First-principles data

Crystal, System, Functional, Remark, "Molecular E_ads, negative for exothermic adsorption [eV]"
"SiOCH, modeled as methylated amorphous SiO₂ with 2.8 Si-CH₃ and 1.4 OH per nm²", "SiH2I2 adsorbed, 1.45 nm² surface unit cell", ωB97M-V//r2SCAN+rVV10, not checked against measurements; one patch of a glass that a learned potential made; the slab may have a lower form, -0.65